Computed values

Q: What does r2SCAN ΔSCF on r2SCAN+rVV10 geometries give for a surface Si atom (bonded to 3 Si, and to C of the adsorbate; 0.2 Å below the adsorbate-free surface's top heavy atom) beside reacted GaMe3 (split into C2H6Ga (on Si) and CH3 (on Si)) on bare Si(100), with buckled dimers (p(2×2)) (coverage 0.85 per nm²) (remark: its lab check passed, but had no case like this; other products may be lower)?
A: The Si 2p3/2 binding energy (referenced to the vacuum level of the adsorbate-free surface, calibrated to one measured line) is 104.36 eV, the Si 2p3/2 CLS relative to the substrate component is 0.11 eV, the Si 2p3/2 initial-state shift vs. the substrate line is -0.11 eV and the final-state contribution to the Si 2p3/2 core-level shift relative to the substrate peak is 0.22 eV.

Q: What does PBEsol ΔSCF on r2SCAN+rVV10 geometries give for a Si atom (in SiH2; bonded to 2 H, and to Co and 2 Si of the surface) of reacted SiH2I2 (split into SiH2 (on Co and Si) and 2 × I (on Co and Si)) on bare CoSi2(111), ending in a Si-Co-Si trilayer (coverage 0.91 per nm²) (remark: its lab check passed, but had no case like this; other products may be lower)?
A: The Si 2p3/2 binding energy (referenced to the Fermi level, calibrated to one measured line) is 99.55 eV and the Si 2p3/2 CLS relative to the substrate component is -0.03 eV.